amorphous HfO₂ with 6.7 OH per 100 Å² of surface, reaction C11H19O2* + H2O → Hthd + OH* at a full inhibitor layer of 2,2,6,6-tetramethyl-3,5-heptanedione (enol) (bound by Hthd + OH* → C11H19O2* + H2O; 1.7 per nm²), 1.19 nm² cell, gas at 10 Pa / transition-state theory on r²SCAN+rVV10 (remark: this method missed its lab check on layers' densities and losses; crowded by its periodic images; one patch of a glass that a learned potential made) / log10 of the net rate per site in s⁻¹, ignoring competing reactions (150 °C) -9.1 / log10 of the net rate per site in s⁻¹, ignoring competing reactions (250 °C) -6.8 / log10 of the net rate per site in s⁻¹, ignoring competing reactions (350 °C) -5.5 / log10 of the net rate per site in s⁻¹, ignoring competing reactions (450 °C) -4.6
amorphous SiO2 with 4.1 OH per nm², reaction C7H5O2* + H* → PhCOOH at a full inhibitor layer of benzoic acid (bound by PhCOOH + OH* → C7H5O2* + H2O; 3.4 per nm²), 1.45 nm² cell / transition-state theory on optB88-vdW//r²SCAN+rVV10 (remark: r2SCAN+rVV10 missed its lab check on layers' densities and losses; an unconfirmed saddle; one patch of a glass that a learned potential made; the loss may only thin the layer; the slab has a lower form; with estimated vibrations) / log10 of the net rate per site in s⁻¹, ignoring competing reactions (150 °C) -2.1 / log10 of the net rate per site in s⁻¹, ignoring competing reactions (250 °C) 1.9 / log10 of the net rate per site in s⁻¹, ignoring competing reactions (350 °C) 4.5 / log10 of the net rate per site in s⁻¹, ignoring competing reactions (450 °C) 6.4
bare W(110) slab, reaction Y(MeCp)3 → C18H20Y* + H* (by C-H scission; Y(MeCp)3 = tris(methylcyclopentadienyl)yttrium) at a full inhibitor layer of (dimethylamino)trimethylsilane (bound by SiMe3(NMe2) → SiC5H14N* + ½ H2; 2.0 per nm²), less one molecule per cell,, 1.48 nm² cell, gas at 10 Pa / transition-state theory on rev-vdW-DF2//r²SCAN+rVV10 (remark: not checked against measurements; assumes that the H is carried off; with estimated vibrations) / log10 of the net rate per site in s⁻¹, ignoring competing reactions (150 °C) -0.1 / log10 of the net rate per site in s⁻¹, ignoring competing reactions (250 °C) 2.4 / log10 of the net rate per site in s⁻¹, ignoring competing reactions (350 °C) 3.8
bare TiN(100), reaction C5H9O2* + H2 → tBuCOOH + H* at a full inhibitor layer of pivalic acid (bound by tBuCOOH → C5H9O2* + ½ H2; 3.9 per nm²), 1.78 nm² cell, gas at 10 Pa / transition-state theory on r²SCAN+rVV10 (remark: this method missed its lab check on layers' densities and losses; a higher saddle may lie on the way; the loss may only thin the layer; the reference surface relaxed to a lower form) / log10 of the net rate per site in s⁻¹, ignoring competing reactions (150 °C) -18.7 / log10 of the net rate per site in s⁻¹, ignoring competing reactions (250 °C) -14.5 / log10 of the net rate per site in s⁻¹, ignoring competing reactions (350 °C) -11.8 / log10 of the net rate per site in s⁻¹, ignoring competing reactions (450 °C) -9.8